First-principles data

| crystal | system | theory | remark | bond dissociation energy (BDE) at 0 K [eV] |
|---|---|---|---|---|
| GeF(OH) + F channel of gas-phase GeF2(OH) dissociation | - | B2GP-PLYP-D3(BJ)//ωB97X-D3(BJ) | not checked against measurements | 2.94 |
| BCl2 + O channel of gas-phase BOCl2 dissociation | - | r²SCAN-D4//ωB97X-D3(BJ) | not checked against measurements | 5.87 |
| the gas-phase dissociation TeCl(SH) → TeCl + SH | - | B2GP-PLYP-D3(BJ)//ωB97X-D3(BJ) | not checked against measurements | 2.18 |
| gas-phase dissociation Ti(OMe)4(OH2) → Ti(OMe)4 + H2O | - | B2GP-PLYP-D3(BJ)//ωB97X-D3(BJ) | not checked against measurements | 0.33 |
| gas-phase dissociation TaCl4(acac) → TaCl3(acac) + Cl | acac: acetylacetonato | PBE0-D3(BJ)//ωB97X-D3(BJ) | not checked against measurements | 3.64 |
| gas-phase SnF4(OH2) fragmentation yielding SnF4 and H2O | - | r²SCAN-D4//ωB97X-D3(BJ) | not checked against measurements | 0.76 |
| the gas-phase dissociation AlF(NH2) → AlF + NH2 | - | B2GP-PLYP-D3(BJ)//ωB97X-D3(BJ) | not checked against measurements | 2.38 |
| the gas-phase dissociation Y(SH) → Y + SH | - | CCSD(T)//ωB97X-D3(BJ) | not checked against measurements; an atom's spin-orbit lowering may be too small | 3.94 |